Computed values

Task: estimate the rev-vdW-DF2//r²SCAN+rVV10 result for the reaction Sr* + 2 F* + 2 Zn(C2H5)2(g) → Sr vacancy + Sr(C2H5)2(g) + 2 ZnF(C2H5)(g) at a top Sr atom (originally bonded to 7 F) on SrF2 (111) surface (1.29 nm^2 surface supercell) (remark: r2SCAN+rVV10 missed its lab check on which materials etch).
Answer: overall reaction energy per removed atom 9.36 eV

Q: What does r²SCAN+rVV10 on rescaled r²SCAN geometries give for interstitial carbon in NiSi2 (space group #225) (most favorable C site, 3 Si + 1 Ni coordination, μ_C = μ(diamond)) (remark: not checked against measurements)?
A: The heat of solution without zero-point correction is 3.50 eV.

Q: What does DFT-r2SCAN give for a Ga atom (bonded to 5 O at 1.84 to 2.06 Å) in a-Ga-Zn-O (cation ratio Ga:Zn = 5:1) (defect-free quenched configuration #5) (remark: such values missed their lab check; a learned potential made the glass)?
A: The gallium-71 quadrupolar coupling C_Q is 9.6 MHz and the quadrupolar asymmetry is 0.26.

Q: What does DFT-r2SCAN give for a Zn atom (bonded to 4 O; 3.83 Å from the defect) at interstitial H (charge -1; as a hydroxyl; nearest metals Zn at 2.6 Å, Zn at 2.6 Å, In at 2.7 Å, In at 2.7 Å and Zn at 3.0 Å) in a-In-Zn-O (cation ratio In:Zn = 1:1) (remark: such values missed their lab check; a learned potential made the glass; it may ionize in a larger cell; metals trap two of the electrons, and in HSE06 such forms are almost never as stable as charge +1; includes a lasting rearrangement of the glass)?
A: The ⁶⁷Zn quadrupolar coupling constant C_Q is -17.4 MHz and the quadrupolar asymmetry is 0.71.

Q: What does DFT-r2SCAN give for a Ga atom (with a share of the trapped electrons; neighbours O at 1.82, 1.88 and 1.93 Å; nearest metal Ga at 2.43 Å; 1.99 Å from the defect) at an O vacancy holding one H (charge -1; as H on metal; the missing O was bonded to 3 Ga; nearest metals Ga at 1.9 Å, Ga at 1.9 Å, Ga at 2.0 Å, Ga at 2.6 Å and Ga at 3.2 Å) in non-crystalline Ga2O3 (remark: not checked against measurements; a learned potential made the glass; metals trap two of the electrons; without the cell's charged background, about 0.2 eV higher per unit of positive charge; with the core hole its sign may differ)?
A: The ΔEB(Ga 1s, initial state) with respect to the pristine-film Ga average is -0.39 eV and the Ga 1s binding energy shift in the initial-state approximation, relative to the same atom without the defect is -0.55 eV.

Q: What does rev-vdW-DF2 give for SiCl4 adsorbed on Si-terminated CoSi2(111) precovered with 3.6 CO per nm² (1.12 nm² cell) (remark: this method missed its lab check on clean surfaces)?
A: The ΔE_ads (negative for stable adsorption) is -0.47 eV and the ΔE_ads relative to the clean surface (positive = weaker adsorption) is -0.07 eV.

Q: What does rev-vdW-DF2//r²SCAN+rVV10 give for the reaction Si3H8(g) → Si2H5* + SiH3* (dissociative adsorption) at two neighbouring top atoms (bare Si and bare Si) on otherwise H-covered Si(111) (1.15 nm² cell) (remark: not checked against measurements)?
A: The binding energy before reaction (negative if bound) is -0.66 eV and the E(product) − E(separated reactants) is -2.89 eV.

Q: What does one-shot HSE06 on r²SCAN+rVV10 orbitals and geometries give for an unsupported 8-cation-layer (011) slab cleaved from ferroelectric o-ZrO2 (Pca21) (polar axis: c, cell area: 38 Å², adsorbed H2O: 4 per face, H⁺ moved from positive to negative face: 1) (remark: not checked against measurements; the bare film is only metastable; some molecules are loosely bound and turn easily; sensitive to the arrangement of H)?
A: The ionisation potential shift relative to the clean slab (measured from the bulk valence band maximum, averaged over the two faces) is 0.18 eV.

Q: What does r²SCAN ΔSCF on r²SCAN+rVV10 geometries give for a Si atom (in C4H13N2Si; bonded to H and 2 N, and to O of the surface) of the adsorbed product of the step SiH(NMe2)3 → SiH(NMe2)2* + NMe2* on clean wurtzite ZnO(10-10) (at a coverage of 0.75/nm²) (remark: not checked against measurements; the product may have lower forms)?
A: The core-level Si 2p3/2 binding-energy shift relative to Si bonded to H and 3 N in gaseous SiH(NMe2)3 is 1.05 eV, the initial-state part of the Si 2p3/2 shift (relative to Si bonded to H and 3 N in gaseous SiH(NMe2)3) is 2.13 eV and the final-state (screening) part of the Si 2p3/2 shift (relative to Si bonded to H and 3 N in gaseous SiH(NMe2)3) is -1.08 eV.

Q: What does ωB97M-V//ωB97X-D3(BJ) give for the protonolysis reaction Ti(CH3)Cl3 + HN(CH3)2 → Ti(N(CH3)2)Cl3 + CH4 in the gas phase (remark: this method missed its lab check on transition metals' reaction enthalpies)?
A: The H(products) − H(reactants) at 298 K is -123.7 kJ/mol, the reaction free energy ΔG at 100 °C and 1 bar is -113.6 kJ/mol, the reaction free energy ΔG at 200 °C and 1 bar is -110.3 kJ/mol, the reaction free energy ΔG at 300 °C and 1 bar is -106.7 kJ/mol and the reaction free energy ΔG at 400 °C and 1 bar is -103.1 kJ/mol.

Task: estimate the PBEsol + Landauer transport result for Co substituting for Ti at the (131) twin boundary in C54 TiSi2 (solute coverage 1.37 nm⁻², axes a < b < c) (remark: the same calculation in r2SCAN missed its lab check on pure metals' clean boundaries; may not be converged).
Answer: solute contribution to the specific grain boundary resistance 0.080 fΩ m², resistance-area product 2.00 fΩ m², mean electron reflection probability 55.5 % and conductance per area from the Landauer formula 0.2776 ×10¹⁵ S/m²

Q: What does ωB97M-V/C-PCM//B3LYP-D4 give for the Si-O hydrolysis step in acidic wet etching of SiO2 (modeled by the Si(OH)3-OSi(OH)3 cluster) with aqueous H3O⁺ (6 added explicit waters, c(etchant) = 1 mol/L, along the associative path) (remark: this method missed its lab check; in ωB97M-V/SMD it lies below a neighboring minimum, so is no barrier from that side; probably too high, as the hydronium must stay beside the bond)?
A: The Gibbs free energy change at 25 °C from the separated reactants to transition state 1 (Si-O bond-forming step) is 60.8 kJ/mol.

Q: What does r²SCAN on HSE06 geometries give for Au on C's site in C (space group Fd-3m) (charge +1, spin 1, about C3v symmetry, nucleus: Au with 7 C at 1.90 to 2.52 Å, part of the defect and with the most spin)?
A: The atomic spin population (Voronoi partitioning) is 0.367 electrons.

Task: estimate the transition-state theory with Eckart tunneling on ωB97M-V//ωB97X-D3(BJ) result for the protonolysis reaction TaI5 + HN(CH3)2 → Ta(N(CH3)2)I4 + HI in the gas phase (remark: this method missed its lab check on rates; part of the path wasn't followed, so the barrier may be higher).
Answer: log₁₀ reaction probability per collision (100 °C, high-pressure limit) -8.4, log₁₀ reaction probability per collision (200 °C, high-pressure limit) -7.9, log₁₀ reaction probability per collision (300 °C, high-pressure limit) -7.6 and log₁₀ reaction probability per collision (400 °C, high-pressure limit) -7.3

Q: What does r²SCAN on r²SCAN+rVV10 geometries give for an O atom (in C12H28HfO4; bonded to C and Hf, and to Si of the surface) of reacted Hf(OiPr)4 (split into C9H21HfO3 (on O) and C3H7O (on Si)) on am-SiO2 with a surface OH concentration of 4.1 per nm² (at a coverage of 0.34/nm²) (remark: one small patch, and a learned potential made the glass; the surface is metastable, as it has a lower form; other products may be lower)?
A: The net Bader charge of the oxygen atom in the ground state is -1.40 e, the Bader charge on core-ionised O, counting the hole's positive charge is -0.81 e and the screening electrons gained by the adsorbate with the core hole (Bader count, which overstates charge transfer) is 0.16.

Q: What does r²SCAN+rVV10 give for the ligand transfer F* + BF2Cl → Cl* + BF3, which hands Cl to a top Hf atom (originally bonded to 6 F) on HfF4(100) (1.52 nm² cell) (remark: not checked against measurements)?
A: The initial-state adsorption energy E_ads (negative values indicate binding) is -0.89 eV, the reaction energy from the separated reactants to the separated products is -0.40 eV, the reaction energy before product desorption, relative to the separated reactants is -0.77 eV and the E_des of the gaseous product is 0.36 eV.